Calculated properties

## β-Si3N4(0001) with 6.0 OH and 6.0 NH per nm², reaction Hacac → acac* + H* (by O-H scission, opening one of the surface's Si-N bonds; Hacac = acetylacetone (enol)), 1.50 nm² cell, gas at 10 Pa
transition-state theory on ωB97M-V//r²SCAN+rVV10 results
remark: r2SCAN+rVV10 missed its lab check on sticking probabilities; the slab has a lower form; with estimated vibrations
log10(k/s⁻¹) from the adsorbed state at 250 °C: -8.2